Hf(NMe2)4 adsorbed on bare In0.5Ga0.5As(110), coverage 0.51 per nm², intact by r2SCAN+rVV10 (remark: the alloy is an ordered stand-in) => shortest bond from adsorbate Hf to surface As 2.86 Å, shortest bond from adsorbate N to surface In 2.35 Å, shortest bond from adsorbate N to surface Ga 2.06 Å, largest change in Hf-N bond length on adsorption 0.168 Å, largest change in C-N bond length on adsorption 0.024 Å